r2SCAN+rVV10 gives a B atom (in BF2; bonded to 2 F, and to C of the surface) of reacted BF3 (split into CH3BF2 (with CH3 from the slab, with no bond to the surface) and F (on Si)) on (111) face of silicon in which each topmost atom carries one CH3 (adsorbed at an areal density of 0.87/nm²) (remark: other products may be lower) a B–F bond length of 1.33 Å, a boron–carbon bond distance to the surface of 1.55 Å and a height relative to the topmost heavy atom of the surface before adsorption of 2.3 Å.
HSE06 on r2SCAN geometries predicts that a Ga atom (bonded to 4 O at 1.80 to 1.93 Å) (the higher in coupling of 2 such) in amorphous Ga-Zn oxide (Ga:Zn = 2:1) (defect-free, quenched sample 2) (remark: such values missed their lab check; a learned potential made the glass) has a NQCC C_Q for Ga-71 of 13.5 MHz.
r²SCAN predicts that a Ga atom (neighbours O at 1.81, 1.84 and 1.87 Å; nearest metal Ga at 2.80 Å; 1.69 Å from the defect) with the most spin in its sphere at an O vacancy (charge +1; the missing O was bonded to 3 Ga; nearest metals Ga at 1.7 Å, Ga at 1.9 Å, Ga at 2.3 Å, In at 3.5 Å and Ga at 3.7 Å) in a-InGaO (In:Ga = 1:5) (remark: a learned potential made the glass; this form is never the stable one in HSE06) has a Ns↑ − Ns↓ in the atom's PAW sphere of 0.064 electrons, a l = 1 projected spin population in the atom's PAW augmentation sphere of 0.097 electrons and a nd↑ − nd↓ in the atom's PAW sphere of 0.016 electrons.
PBEsol on rescaled r2SCAN geometries gives a freestanding 0.61-nm-diameter nanowire oriented along the [111] direction of Al3Sc in #221 (wire stoichiometry Al9Sc3, 12 atoms in the 1D unit cell) (remark: functionals differ widely on its moments) a N(EF) of 1.02 states/(eV atom).
ωB97M-V/SMD//B3LYP-D4 gives the first transition state in the aqueous oxidation of the Ge-Si bond of Ge(SiH3)(OH)2-SiH3 (a cluster model of SiGe) by H2O2 (1 further explicit water, etchant at 1 mol/L, multistep oxidation; at this point: Si-O forms and 2 H transfers) a Ge–Si(leaving group) Wiberg bond index of 0.89, an IAO charge on the central Ge atom of 0.78 e and an intrinsic atomic orbital (IAO) charge of the departing silicon of 0.56 e.
r2SCAN on PBEsol geometries predicts that Al randomly substituted for Zr in Al3Zr in #221 (concentration 23% on the zirconium sublattice, 5.8 per 100 sites overall) has an approx. Zr share of PDOS(EF) of 61 % and an approx. Al share of PDOS(EF) of 39 %.
LAK + Boltzmann transport with a constant mean free path gives Li2PdSb in #216 (structure optimized with r2SCAN) (remark: the same calculation in r2SCAN missed its lab check) an ordinary Hall coefficient R0 in the weak-field limit at 295 K (negative for electron-like carriers) of 2.57 ×10⁻¹⁰ m³/C.
vdW-DF2 predicts that SiMe2(NMe2)2 adsorbed on bare Ti(0001) (coverage 0.84 per nm², reacted: split into SiC4H10N (on Ti), 2 × H (on Ti) and C2H6N (on Ti), 1 Si-N and 2 C-H bonds opened) (remark: the same calculation in r2SCAN+rVV10 missed its lab check; other products may be lower) has an energy of reactive adsorption from the gas phase, negative for exothermic adsorption of -3.16 eV.
LC-ωPBE-D3(BJ)/SMD//B3LYP-D4 predicts that the aqueous cleavage of the Si-O bond of Si(OSiH3)3-OSiH3 (a cluster model of SiO2) by OH⁻ (3 further explicit waters, etchant at 1 mol/L, associative path) (remark: this method missed its lab check; the change with temperature is unreliable) has a per-bond log10 TST rate (rate in s⁻¹) for 1 M etchant at T = 80 °C of 1.7.
harmonic transition-state theory on optB88-vdW//rev-vdW-DF2 predicts that the conversion of adsorbed RuCl2(CO)3 and adsorbed AlH3 into adsorbed RuCl(CO)3 and adsorbed AlH3Cl on Al-terminated RuAl(100) (remark: the same calculation in rev-vdW-DF2 missed its lab check on barriers; no saddle, as the path falls straight to the products) has a log10 of the site-normalized forward rate constant in s⁻¹ at unit coverages, 200 °C of 9.8, a log10 of the site-normalized forward rate constant in s⁻¹ at unit coverages, 300 °C of 10.2, a log10 of the site-normalized forward rate constant in s⁻¹ at unit coverages, 400 °C of 10.6 and a common logarithm of the rate constant of the back reaction in s⁻¹ per site, at 300 °C and unit coverages of 2.8.
HSE06-D3(BJ)//r2SCAN+rVV10 predicts that the reaction Mg(C5H5)2(g) + NH2* → NH(MgC5H5)* + C5H6(g) (exchange with a surface group; the two bonds swap partners) at a surface Ga atom on otherwise uncovered (10-10) surface of In0.25Ga0.75N (H bonded to a neighbouring N, A = 1.39 nm² per cell) (remark: not checked against measurements; one random arrangement of the alloy) has a reaction energy from separated reactants to separated products of -0.50 eV, a reaction energy excluding product desorption (separated reactants to adsorbed products) of -1.65 eV and a product desorption energy of 1.15 eV.
rev-vdW-DF2//r2SCAN+rVV10 gives the reaction Ru(tmm)(CO)3 → Ru(CO)3* + tmm* (Ru(tmm)(CO)3 = tricarbonyl(trimethylenemethane)ruthenium) at a full inhibitor layer of 1-octanethiol (bound by OctSH → C8H17S* + ½ H2; 6.1 per nm²), less one molecule per cell, on bare Cu(111) (1.48 nm² cell) (remark: not checked against measurements; from a constrained structure, not a true saddle; the inhibitors move aside, over an unknown barrier) a TS energy relative to separated reactants of 3.26 eV, a transition-state energy relative to the adsorbed state of 3.76 eV and a shift of the transition-state energy by the inhibitor, inhibited less uninhibited surface, each at its best site of 3.26 eV.
DD-RSH-CAM predicts that B on Hf's site in 1T-HfS2 in P-3m1 (remark: this method missed its lab check) has a highest stable charge state of 1 e and a lowest thermodynamically stable charge state of -1 e.
ωB97M-V//ωB97X-D3(BJ) gives removal of a neutral C2H4 fragment from Ni(C2H4)(CO)3⁺ in vacuum to leave Ni(CO)3⁺ (remark: not checked against measurements; far from the other functionals; the double hybrid and the other functionals disagree) a dissociation energy at 0 K of 1.02 eV.
HSE06 + Boltzmann transport with a constant mean free path gives AlB2-type NbB2 (structure optimized with r2SCAN) (remark: not checked against measurements) an orbital magnetoresistance with the field perpendicular to the current (three-axis average, field × mean free path = 100 T nm) of 1.0 %, an orbital magnetoresistance with the field perpendicular to the current (three-axis average, field × mean free path = 1000 T nm) of 24 %, a longitudinal orbital magnetoresistance Δρ/ρ at Bℓ = 100 T nm, averaged over three axes of 0.40 % and a longitudinal orbital magnetoresistance Δρ/ρ at Bℓ = 1000 T nm, averaged over three axes of 13 %.
r²SCAN gives wurtzite AlN alloyed with La at 8.33% of the cation sites (0 GPa, one Al44La4N48 quasirandom supercell, spatially uniform +P to −P switching through P6_3/mmc) (remark: the same calculation in r2SCAN+rVV10 missed its lab check; real films switch at far lower fields) an intrinsic coercive field for forward switching, from the steepest slope of the energy path of 32.9 MV/cm and an intrinsic coercive field from max. dE/dP along the path, backward switching of 32.5 MV/cm.
RPBE//rev-vdW-DF2 gives the O-transfer step from adsorbed HCOO to the Ir(211) surface, HCOO* → HCO* + O* (remark: not checked against measurements) a reaction energy E_rxn, non-interacting separate adsorbates of 0.07 eV.
RPA@PBEsol//r2SCAN+rVV10 gives SiCl4 on the pristine bixbyite Y2O3 (111) surface (undissociated, 0.52 molecules/nm²) (remark: not checked against measurements; at best metastable, as a reacted form is lower in r2SCAN+rVV10) a binding energy to the surface (negative if bound) of -0.59 eV.
PBE0-D3(BJ)//ωB97X-D3(BJ) gives the polar dissociation of an isolated GeF(OH)2 molecule to Ge(OH)2⁺ and F⁻ by electron impact (remark: not checked against measurements) a 0 K thermochemical threshold energy of 9.47 eV.
r2SCAN on HSE06 geometries predicts that interstitial N in AlN (charge +1, spin 1, about Cs symmetry, nucleus: Al with 4 N at 1.85 to 1.92 Å, 1.92 Å from the atom with the most spin) (remark: the isotropic part lacks core polarization) has an isotropic ²⁷Al HFCC of 20.8 MHz and a b(²⁷Al) = (A∥ − A_iso)/2 of 4.15 MHz.
HSE06 on r2SCAN geometries predicts that an O atom (bonded to 4 In; 3.99 Å from the defect) at an O vacancy holding two H (charge 0; as two H on metals; the missing O was bonded to 1 In and 2 Ga; nearest metals Ga at 1.9 Å, Ga at 2.0 Å, In at 2.3 Å, In at 3.2 Å and Ga at 3.2 Å) in a-InGaO (In:Ga = 3:1) (remark: such values missed their lab check; a learned potential made the glass) has a C_Q(¹⁷O) of 1.90 MHz.
rev-vdW-DF2 predicts that an ordered monolayer of the silanetriol C12H28O3Si (O-H* + R-Si(OH)3 → O-Si(OH)2R* + H2O, R = dodecyl) on (0001)-oriented alpha-quartz SiO2 substrate with 9.7 geminal surface hydroxyls per nm² (2-molecule cell, 3.25 molecules/nm²) (remark: not checked against measurements; the silanes aren't cross-linked) has an energy of reaction per attached molecule starting from the unfunctionalised substrate and the gas (negative if downhill) of -1.20 eV and a monolayer formation energy per unit area from the uncoated surface and the gas (negative if favourable) of -3.9 eV/nm².
ωB97M-V//ωB97X-D3(BJ) gives the gas-phase dissociative ionization e⁻ + SiCl3(NEtMe) → SiCl3⁺ + NEtMe + 2 e⁻ (remark: not checked against measurements) a 0 K thermochemical threshold energy of 11.95 eV.
r2SCAN+rVV10//rev-vdW-DF2 gives the reaction Al(N(CH3)2)(acac)* → Al(N(CH3)2)* + acac* on Al/Rh-terminated RhAl(110) (acac: acetylacetonate) (remark: this method puts whole depositions too far uphill) a reaction energy E_rxn, non-interacting separate adsorbates of 1.19 eV.
HISS gives Ti on Ga's site near the interface of amorphous Al2O3 on amorphous InGaZnO4 (2.2 Å into the amorphous InGaZnO4 from interface 1) (remark: one site in one model; shallow levels aren't counted) a charge state stable throughout the band gap of amorphous InGaZnO4 of 1 e.
r2SCAN+rVV10 predicts that the reaction N-[C4H8O]* + Hf(OtBu)4 → N-Hf(OtBu)3* + [C4H8O]OtBu* (Hf(OtBu)4 = tetrakis(tert-butoxo)hafnium) at a full inhibitor layer of butanal (bound by butanal → C4H8O*; 0.9 per nm²) on a-Si3N4 with 4.3 NH2/nm² and 4.3 NH/nm² (1.16 nm² supercell) (remark: not checked against measurements; a higher saddle may lie on the way; an unconfirmed saddle; crowded by its periodic images; its edge-sharing tetrahedra may be unusually reactive; one patch of a glass that a learned potential made; the slab has a lower form) has a transition-state energy relative to the adsorbed state of 2.66 eV.
r2SCAN-D4//ωB97X-D3(BJ) predicts that gaseous PtF5⁺ (triplet, cation of: platinum pentafluoride) has a quintet–triplet electronic energy gap (EQ − ET) of 0.89 eV.
PBE0-D3(BJ)//ωB97X-D3(BJ) gives gas-phase MoFCl3 fragmenting into MoFCl2 and atomic chlorine (remark: not checked against measurements) a bond dissociation energy at 0 K of 3.39 eV.
PBE0-D3(BJ) gives the gas-phase reaction [Zn(NMe2)2]2 → 2 Zn(NMe2)2 (remark: not checked against measurements) an enthalpy change of dissociation at 298 K of 152.0 kJ mol⁻¹ and a ΔS of reaction at T = 298 K and p = 1 bar of 190 J/(mol K).
transition-state theory on ωB97M(2)//PBE0-D3(BJ) gives the gas-phase reaction Ge(vinyl)Cl3 → GeHCl3 + C2H2 (remark: not checked against measurements) a log10(k∞/s⁻¹) at 200 °C of -32.2, a log10(k∞/s⁻¹) at 300 °C of -24.2 and a log10(k∞/s⁻¹) at 400 °C of -18.6.
r²SCAN gives the Cl_O defect in melt-quenched amorphous InGaZnO4 (quench rate: 3 K/ps) (originally fourfold-coordinated O site, 2.02 Å to Zn, 2.07 Å to In, 2.10 Å to Zn, 2.12 Å to In, Fermi level at the bottom of the conduction band, ½Cl2 and ½O2 as references) (remark: a learned potential made the glass; not checked against measurements; one site in one model; the ion has left its site, so it's more like an interstitial near a neutral vacancy; in a larger cell the conduction band may take its electrons; includes a lasting rearrangement of the glass) a formation energy in charge state -1 of 3.21 eV.
ωB97M-V//ωB97X-D3(BJ) predicts that SiFBr2⁻ formation by electron attachment to gas-phase SiFClBr2 with loss of a neutral chlorine atom (remark: not checked against measurements) has a 0 K thermochemical threshold energy of 1.66 eV.